Computed values

When monoclinic InGa7P5As3 (space group Cm) is calculated with DFT (PBE), the electron effective mass m* is 0.05 m_0.